DFT results

crystal  space group  functional  result
RbLiHgTe2  #67  DFT-r2SCAN  hole mass (harmonic mean over directions) 1.494 m_e; highest zone-centre vibration of the computed cell 317.7 cm⁻¹
Nb2VMn  #225  HSEsol  volume 14.3 Å³ per atom
ordered Al0.8Ga0.2N  #71  mBJ  computed smallest direct gap 4.771 eV
SrRh2B2N  #139  optB88-vdW  elastic constant C33 310.2 GPa; elastic constant C44 73.45 GPa; Poisson's ratio (Hill average) 0.324; longitudinal speed of sound in a polycrystal 6.148 km/s; transverse speed of sound in a polycrystal 3.140 km/s; elastic Debye temperature 447.3 K
CaSc2AlO  #123  DFT-HSE06  computed band gap 0.00 eV
Y3NiAl3Ge2  #189  MS2  computed band gap 0.00 eV
Cs2KH6N3  Cm  DFT-r2SCAN  highest zone-centre vibration of the computed cell 3448 cm⁻¹
ordered Ta2Si0.25Ge0.75  #89  DFT-r2SCAN  density 14.16 g/cm³; mean distance to the nearest neighbour 2.615 Å; lattice constant a 6.193 Å; lattice constant c 5.179 Å; mean distance from the Ta site to its 5 nearest neighbours 2.694 Å